DFT results

| formula | case | method | result |
|---|---|---|---|
| gaseous MoO2Cl(NEtMe)⁻ | doublet, anion of: chloro(ethylmethylamido)dioxomolybdenum | ωB97X-D3(BJ) | molybdenum–oxygen distance (centre to ligand) 1.713 angstrom; d(Mo–Cl) 2.383 angstrom; d(Mo–N) 1.992 angstrom; Cl–Mo–N valence angle 96 deg; minimum bond angle θ(Cl–Mo–O) 113 deg; max. bond angle Cl-Mo-O 114 deg |
| gaseous MoO(NH2)⁺ | triplet, cation of: amidooxomolybdenum | ωB97X-D3(BJ) | d(Mo–O) 1.621 angstrom; d(Mo–N) 1.906 angstrom; N–Mo–O valence angle 123 deg |
| gaseous MoO2(NMe2)2 | - | PBE0-D3(BJ) | central-atom-to-ligand Mo-O distance 1.690 angstrom; central-atom-to-ligand Mo-N distance 1.933 angstrom; IAO atomic charge at the Mo centre 1.66 e; net Bader charge on the Mo center 2.54 e |
| gaseous MoO(NMe2)⁻ | triplet, anion of: (dimethylamido)oxomolybdenum | ωB97X-D3(BJ) | d(Mo–O) 1.699 angstrom; d(Mo–N) 1.987 angstrom; N–Mo–O valence angle 133 deg |
| the gas-phase protolysis MoCl5 + HCOOH → Mo(HCOO)Cl4 + HCl | - | ωB97X-V | r_Mo–O (new bond in product 1) 2.08 angstrom; BO_Mayer(Mo–O) of the new bond in product 1 1.16; first product's Hirshfeld charge on molybdenum 0.71 e |
| gas-phase proton-transfer reaction MoOCl4 + CH3OH → MoO(CH3O)Cl3 + HCl | - | ωB97X-D3(BJ) | r_Mo–O (new bond in product 1) 1.82 angstrom; BO_Mayer(Mo–O) of the new bond in product 1 1.12; first product's Hirshfeld charge on molybdenum 0.86 e; H-Cl distance (new bond, second product) 1.28 angstrom; BO_Mayer(H–Cl) of the new bond in product 2 0.99 |
| gaseous MoO2Cl | name: chlorodioxomolybdenum | ωB97X-D3(BJ) | molybdenum–oxygen distance (centre to ligand) 1.670 angstrom; d(Mo–Cl) 2.259 angstrom; Cl–Mo–O valence angle 119 deg; O-Mo-O bond angle 112 deg |
| second transition state for Mo–O bond cleavage in the MoO3 cluster model MoO2(OH)-OMoO2OH by HF and H3O⁺ in aqueous solution | 3 further explicit waters, etchant at 1 mol/L, its parts already together, a path on which the metal first binds the new group; at this point: H transfer | B3LYP-D4/C-PCM | Mo-O bond distance (bond to the leaving group) 2.305 angstrom; magnitude of the imaginary frequency ν‡ 407 cm^-1 |
| gaseous MoO2(iPr-amd)2 | iPr-amd: N,N'-diisopropylacetamidinato | PBE0-D3(BJ) | central-atom-to-ligand Mo-O distance 1.686 angstrom; shortest Mo-N distance, centre to ligand 2.077 angstrom; r_max(Mo–N), central atom to ligand 2.326 angstrom; IAO atomic charge at the Mo centre 1.69 e; net Bader charge on the Mo center 2.64 e |
| first transition state (TS1) in the aqueous reaction of F⁻ with MoO2(OH)-OMoO2OH (MoO3 model cluster, Mo-O scission) | 3 further explicit waters, etchant at 1 mol/L, a path on which the metal first binds the new group; at this point: Mo-F forms and H transfer | B3LYP-D4/C-PCM | Mo-O bond distance (bond to the leaving group) 1.887 angstrom; magnitude of the imaginary frequency ν‡ 304 cm^-1; d(Mo–F) of the forming bond 2.510 angstrom; angle between the forming bond and the leaving-group bond 75 deg |
| MoOCl4 + CO → MoCl4 + CO2 (O transfer, gas phase) | - | ωB97X-D3(BJ) | Mo–O interatomic distance for the bond that reacts in the first reactant 1.63 angstrom; Mayer bond order of the reacting Mo-O bond in the first reactant 2.14; first reactant's Hirshfeld charge on molybdenum 0.82 e |
| gas-phase reaction MoOCl4 + SiF(OH)(OSiH3)2 → MoO(OSiF(OSiH3)2)Cl3 + HCl | second reactant: a molecular model of a silanol beside a fluoride; surface modeled: silica | ωB97X-D3(BJ) | r_Mo–O (new bond in product 1) 1.86 angstrom; BO_Mayer(Mo–O) of the new bond in product 1 1.00; first product's Hirshfeld charge on molybdenum 0.88 e; H-Cl distance (new bond, second product) 1.28 angstrom; BO_Mayer(H–Cl) of the new bond in product 2 0.99 |